First-principles data

We ran OFR2 on neutral V_Se (site 3 of 9) in Pt5Se9Te [P3m1] (45-atom supercell) and found that its density of electronic states g(E) within roughly 0.4 eV on either side of the Fermi level is 0.270 states/eV per atom.

When Zr_V in F6MnRb2V [Fm-3m] (sublattice concentration 1/4) is calculated with r²SCAN (remark: doubtful: two programs disagree under PBEsol), the energy of substitution is 1.52 eV.

We ran r2SCAN+rVV10 on Cr3GaHfSe8 [R3m] and found that its maximum spin magnetic moment on a single atom is 3.012 Bohr magnetons.

When neutral V_As (next to 2 Al and 2 Ga) in AlAs2Ga3Sb2 [C2] (48-atom host supercell, chemical potentials taken from the elemental phases) is calculated with r²SCAN (remark: doubtful), the E_f is 3.71 eV.

When a vanadium-on-Mo substitution (site 1 of 2) in Mo2O9Zn3 [P2_1/m] (sublattice concentration 1/4) is calculated with LDA (remark: doubtful: a label or description may not fit the structure that was computed), the computed largest gap near E_F is 2.908 eV.

When FeNi4Pt3 [Immm] is calculated with r²SCAN, the E_form is -0.18 eV/atom.

When Cd substituting for Ga in zinc-blende GaN [F-43m] (1 in 16) is calculated with PBEsol, the energy of substitution is 3.70 eV.

When F_O in O2V(R) (sublattice concentration 1/16) is calculated with HSE06, the density of electronic states g(E) within roughly 0.4 eV on either side of the Fermi level is 0.005 states/eV per atom, the total spin magnetic moment of the cell is 9 Bohr magnetons and the maximum spin magnetic moment on a single atom is 1.204 Bohr magnetons.

We ran HSE06 on the (100) surface of Ba2Cu2O3 [C2/m] (12.9 Å film) and found that its electron affinity is 1.20 eV.

We ran r2SCAN+rVV10 on Sb_Mo in MoSe2Te2V [P3m1] (sublattice concentration 1/4) and found that its density of electronic states g(E) within roughly 0.4 eV on either side of the Fermi level is 0.413 states/eV per atom, its spin polarization around the Fermi energy is 20.72 %, its total spin magnetic moment of the cell is 5.679 Bohr magnetons and its maximum spin magnetic moment on a single atom is 1.269 Bohr magnetons.

We ran HSE06 on Al2O3(010) surface [C2/c] (8.6 Å thick film) and found that its computed direct gap E_g,dir is 5.265 eV. In the lab, bulk Al2O3 (α, R-3c) shows a band gap of 8.8 eV (direct).

We ran MACE-MPA-0 (machine-learned potential) on a neutral Co vacancy (site 3 of 6) in Ta2NbMoCo12 [C2] (32-atom cell, from the pure elements) and found that its E_f is 1.74 eV.

When Ca12GaAu15 [R-3] is calculated with r2SCAN+SOC, the density of electronic states g(E) within roughly 0.4 eV on either side of the Fermi level is 0.437 states/eV per atom.

We ran PBEsol on neutral V_I (next to 6 Sr) in CaINSr [P-6m2] (32-atom host supercell, chemical potentials taken from the elemental phases) and found that its E_f is 3.38 eV.

When Mg2OSc6(111) surface [Fm-3m] (10.4 Å thick film) is calculated with r²SCAN, the work function is 3.92 eV.

We ran r2SCAN+D3(BJ) on Cd_Ni in O1-NiO2 [P-3m1] (with 11.1% cadmium) and found that its total spin magnetic moment of the cell is 2 Bohr magnetons and its maximum spin magnetic moment on a single atom is 0.309 Bohr magnetons.

We ran r2SCAN+D3(BJ) on the (010) surface of Hg3Zn2Te5 [Imm2] (11.2 Å film) and found that its electron affinity is 3.97 eV.

When Ga2RhSr6(10-10) surface [P-62m] (7.6 Å thick film) is calculated with PBEsol, the work function is 2.56 eV.

We ran LDA on Hg4S5Zn(100) surface [I-4m2] (8.1 Å thick film) and found that its computed energy band gap is 0.76 eV.

We ran HSE03 on a neutral Ir vacancy in Sc2IrAl [Fm-3m] (32-atom cell) and found that its density of electronic states g(E) within roughly 0.4 eV on either side of the Fermi level is 0.373 states/eV per atom.

We ran r²SCAN on ScTe8Y3 [C2] and found that its crystallographic density D_x is 6.122 g/cc, its average nearest-neighbor distance ⟨d_NN⟩ is 2.990 Å, its a-axis length is 7.286 Å, its b is 14.36 Å, its lattice constant c is 7.367 Å and its lattice parameter β (conventional cell) is 110.3 deg.

When a (11-20) film of Co3Cu (about 7 Å thick ({110} on the underlying cubic axes), with Pt for the outermost Cu) is calculated with AM05, the density of electronic states g(E) within roughly 0.2 eV on either side of the Fermi level is 1.043 states/eV per atom, the spin polarization around the Fermi energy is -72.94 % and the maximum spin magnetic moment on a single atom is 1.869 Bohr magnetons.

When Sb_Nb (3-fold site) in Nb2S7TeW2 [P3m1] (with 16.7% antimony) is calculated with r2SCAN+D3(BJ), the density of electronic states g(E) within roughly 0.4 eV on either side of the Fermi level is 0.324 states/eV per atom.

We ran PBEsol on neutral Pd_Ti in Ni4PdTi [F-43m] (24-atom supercell) and found that its density of electronic states g(E) within roughly 0.4 eV on either side of the Fermi level is 1.198 states/eV per atom.